First-principles data

1. Nb2V3Ge [R-3m]: r2SCAN resistivity times mean free path along worst axis 11.6 ×10⁻¹⁶ Ω m²
2. Ti3MoC3 [Cmcm]: r2SCAN reflectance (450 nm) 46 %, reflectance (550 nm) 48 %, reflectance (633 nm) 50 %, reflectance (650 nm) 50 %
3. BiCuOSe [P4/nmm]: r2SCAN electron mass (in the ab plane) 0.20 m_e, electron mass (along c) 2.8 m_e
4. TaFeNiRh [Pmmm]: r2SCAN states at the Fermi level 0.34 per eV per atom
5. RbLiCu2(SO4)2(OH)·H2O [Cm]: r2SCAN electron mass (along b) 4.7 m_e, electron mass (at 9° from a) 38 m_e
6. C9H13ClN2O2 [P-1]: r2SCAN+rVV10 bulk modulus 12 GPa
7. SrSeF [Immm]: r2SCAN energy of formation -2.80 eV per atom
8. C8H24Cl2N2Si4 [P21/c]: r2SCAN+rVV10 electrons per atom (filled shells, N 2p) 4.6, band centre from the valence band top (filled shells, N 2p) -2.77 eV, electrons per atom (filled shells, H 1s) 0.7, band centre from the valence band top (filled shells, H 1s) -5.00 eV, electrons per atom (filled shells, Si 3p) 1.4, band centre from the valence band top (filled shells, Si 3p) -3.84 eV
9. NbMn4Fe [F-43m]: r2SCAN unscreened plasma energy of free electrons 2.34 eV, lowest plasmon 10.49 eV, sunlight absorbed by an opaque piece 37 %, daylight through a 10 nm film 13 %, mean interband ε2 from 800 to 2500 nm 55
10. Ra3HgNb2O9 [P-3m1]: r2SCAN energy above hull 8 meV/atom, cohesive energy 5.63 eV/atom, density 8.71 g/cm³, formation energy with spin-orbit coupling -2.737 eV/atom
11. GdIrCl6 [C2]: r2SCAN+rVV10 volume 25.2 Å³ per atom
12. VPt9In2 [P4/mmm]: r2SCAN electrons per atom (filled shells, In 5p) 2.1, band centre from the Fermi level (filled shells, In 5p) -4.81 eV